Crystal  Symmetry  Case  Theory  Remark  Result
MoAs  P-6m2  (11-20) surface, 6.6 Å film  DFT (r2SCAN)  -  DOS near EF (about ±0.2 eV) 0.857 states/eV per atom
CdCl2  -  neutral Cd vacancy defect (Vac_Cd) in a sheet, 36-site supercell  DFT (r2SCAN)  -  CBM depth below vacuum 8.29 eV
cubic HfNi4Si4Ti3  P-43m  neutral Ni antisite on the Ti site (Ni_Ti), 24-site supercell  vdW-DF-C09  doubtful: the moment doesn't fit the electron count, so bands are partly filled on this k-mesh  net spin magnetisation per cell 3.37 Bohr magnetons; largest atomic spin magnetic moment 1.004 Bohr magnetons
orthorhombic Nb2S8TaW  Pmm2  substitutional Br on the S site (Br_S) (next to 1 Nb and 2 Ta), 1-in-16 replacement  r2SCAN+rVV10  -  DOS near EF (about ±0.4 eV) 0.400 states/eV per atom
Al2MgO4 spinel  Fd-3m  substitutional Bi on the Mg site (Bi_Mg), 1-in-8 replacement  DFT (r2SCAN)  -  energy of substitution 9.50 eV
TaPd3  P63/mmc  (0001) surface, 11.5 Å film  DFT-PBEsol  -  DOS near EF (about ±0.2 eV) 0.560 states/eV per atom
tetragonal BaCa2OSb2Sr  I4mm  substitutional S on the O site (S_O), 1-in-5 replacement  DD-r2SCANH  -  calculated max. energy gap near EF 1.595 eV; calculated occupied-unoccupied gap 1.595 eV
TaRuCoGa  F-43m  -  hybrid DFT (HSE06)  -  magnetic moment per atom 0.25 μB per atom
triclinic NaPSe3  P-1  -  hybrid DFT (HSE06)  -  calculated max. energy gap near EF 1.872 eV; calculated occupied-unoccupied gap 1.872 eV
monoclinic CuNi (001) surface  C2/m  7.7 Å thick  DFT (LDA)  -  DOS near EF (about ±0.2 eV) 1.256 states/eV per atom; spin polarisation in the vicinity of the Fermi level -32.12 %; largest atomic spin magnetic moment 0.229 Bohr magnetons
monoclinic Ca2Cu2Ga  C2/c  -  hybrid DFT (HSE06)  -  DOS near EF (about ±0.2 eV) 0.456 states/eV per atom
triclinic H2O5SeV  P-1  -  PBEsol+DMFT  -  maximum dynamically screened moment of a d shell in the paramagnetic state 1.043 Bohr magnetons; largest instantaneous d-shell magnetic moment 1.605 Bohr magnetons
cubic B6K  Pm-3m  substitutional S on the B site (S_B), 1-in-24 replacement  PET-OMat-S (machine-learned potential)  -  energy of substitution -1.07 eV
tetragonal Ru4TaTi3 (110) surface  P4/mmm  6.5 Å thick  DFT-PBEsol  -  electron work function 4.67 eV
rhombohedral FeLa2LiO6  R-3  substitutional Ca on the La site (Ca_La), 1-in-8 replacement  DFT (r2SCAN)  not the ground state  net spin magnetisation per cell 13 Bohr magnetons; largest atomic spin magnetic moment 2.421 Bohr magnetons
trigonal KScSe2 (10-10) surface  P-3m1  13.6 Å thick  LAK  -  ionization energy 5.28 eV